Calculated properties

r2SCAN+rVV10 predicts that HfNF (Fmmm) has a density ρ of 8.85 g/cm³, an energy relative to competing phases of 15 meV per atom and a cohesive energy of 7.01 eV per atom.

r2SCAN meta-GGA predicts that intermetallic Mg<sub>3</sub>Rh (No. 185) has a density ρ of 3.96 g/cm³, an energy relative to competing phases of 4 meV per atom, a cohesive energy of 2.98 eV per atom and an electronic density of states at the Fermi level N(E<sub>F</sub>) of 0.41 per eV per atom.